First-principles data

1. SrCu2Au10 [Fmmm]: r2SCAN average Sr Bader charge 1.50 e, average Cu Bader charge 0.33 e, average Au Bader charge -0.22 e
2. Pb3P6O6N8 [P-3]: r2SCAN average Pb Bader charge 1.52 e, average P Bader charge 3.70 e, average O Bader charge -1.53 e, average N Bader charge -2.20 e